Calculated properties

formula; symmetry; method; lowest optical phonon at the zone centre (negative if imaginary) [cm⁻¹]
Sr₃SSe₂; P3̄m1, No. 164; optB86b-vdW; 81.41
Fr₂CuF₅; P4/mmm, No. 123; HSE; 38.17